Computed values

At the PBEsol on HSE06 geometries level, Hg(Si) in beta-Si3N4 in P63/m (charge -3, spin 1/2, about Cs symmetry, nucleus: Si with 4 N at 1.65 to 1.77 Å, 2.9 Å from the atom with the most spin, mean of 2 alike) (remark: this charge is never the stable one; the isotropic part lacks core polarization) shows a Fermi-contact hyperfine coupling a for silicon-29 of 4.33 MHz and a silicon-29 dipolar hyperfine coupling constant (A∥ − A_iso)/2 of -0.59 MHz.
According to ωB97M-V/C-PCM//B3LYP-D4, H3PO4 attack on a GeH2(OH)-SeGeH3 cluster representing GeSe with Ge–Se bond rupture in aqueous medium (3 further explicit waters, etchant at 1 mol/L, direct path with no adduct) (remark: this method missed its lab check; no saddle was found, so a constrained structure stands in for it) has a G(TS) − G(separated reactants) at 25 °C for forming Ge-O and breaking Ge-Se of 83.3 kJ/mol.
At the DD-RSH-CAM level, substitutional bismuth on the aluminum site in monoclinic ordered Ga0.125Al0.875N in Cm (ordered alloy, Wyckoff position 4b, coordinated by 4 N at an average distance of 1.89 Å) shows a spectral width of the emission at T = 300 K (h⁺ capture, initial q = 0) of 0.56 eV.
According to harmonic transition-state theory on optB88-vdW//rev-vdW-DF2, the reaction Si2H6* → 2 SiH3* on Ir(111) precovered with 3.1 acac per nm² (1.61 nm² cell, acac: acetylacetonate) (remark: the same calculation in rev-vdW-DF2 missed its lab check on clean surfaces' barriers; a bond is so stretched that an adsorbate may be little more than its pieces; the layer rearranges into a higher form than its reference, and a lower one may exist; the layer has a lower arrangement that the search missed; the search may have missed a lower arrangement of the layer; the path may rise further; only an estimate, as no saddle converged) has a log10 of the backward rate constant in site⁻¹ s⁻¹ at 300 °C and unit coverages of -12.2.
According to HSE06, the Cl(O)-La(Zr) associate in m-ZrO2 (charge -1, spin 1/2, on the O site with 3 Zr at a mean 2.09 Å, about C1 symmetry, nucleus: Zr with 7 O at 2.05 to 2.28 Å, 5.57 Å from the atom with the most spin) (remark: hardly checked against measurements for such a metal; much of the isotropic part may be the PAW potential's error; the isotropic part is numerically unsure by about 3 MHz; the orbital term is left out, and may be large; the isotropic part lacks core polarization) has an a_iso(⁹¹Zr) of -5.05 MHz.
According to optB86b-vdW, the ML SnS2/ML Al2Se3 vdW heterostructure (Al2Se3 in the polar α-In2Se3 phase) (1×1 on 1×1 cells, the polar layer strained to fit, the polar layer's dipole away from SnS2, which lies on its sixfold side) (remark: not checked against measurements) has a ΔE_v (SnS2 edge minus polar-layer edge) of -0.443 eV, a vacuum-aligned VBM of SnS2 (vacuum taken below the polar layer) of -5.004 eV, a conduction-band offset (CBO) of SnS2 with respect to the polar layer of -0.448 eV and a vacuum-aligned CBM of SnS2 (vacuum reference below the polar layer) of -3.481 eV.
According to r2SCAN, a Zn atom (bonded to 4 O; 3.81 Å from the defect) at interstitial H (charge -1; as H on metal; nearest metals Zn at 1.7 Å, Zn at 1.8 Å, Zn at 2.2 Å, Zn at 2.7 Å and Zn at 2.7 Å) in amorphous In-Zn oxide (In:Zn = 1:5) (remark: not checked against measurements; a learned potential made the glass; usually not the lowest form at this charge; without the cell's charged background, about 0.2 eV higher per unit of positive charge; with the core hole its sign may differ) has an initial-state Zn 1s core-level shift (CLS) from the mean Zn binding energy in the defect-free film of -0.43 eV and an initial-state ΔBE(Zn 1s) vs. the same atom without the defect of -0.10 eV.
According to HSE06 on r2SCAN geometries, an O atom (bonded to 3 Ga; 3.43 Å from the defect) (the higher in coupling of 2 such) at interstitial H (charge -1; as H on metal; nearest metals Ga at 1.7 Å, Ga at 1.8 Å, Ga at 2.6 Å, Ga at 2.9 Å and Ga at 3.2 Å) in amorphous Ga2O3 (a-Ga2O3) (remark: such values missed their lab check; a learned potential made the glass; usually not the lowest form at this charge) has an electric quadrupole coupling constant C_Q of the O-17 nucleus of 5.16 MHz.